DFT results

Q: What does DD-PBE0 on HSE06 geometries give for a vacant tin site (Va_Sn) in tetragonal rutile SnO2 (charge -2, spin 1, about Ci symmetry, nucleus: Sn with 6 O at 1.96 to 2.10 Å, 3.83 Å from the atom with the most spin, mean of 2 alike) (remark: this charge is never the stable one; the isotropic part lacks core polarization)?
A: The isotropic ¹¹⁹Sn hyperfine coupling constant A_iso is 7.63 MHz and the A_dip(¹¹⁹Sn) (A∥ = A_iso + 2A_dip) is -0.23 MHz.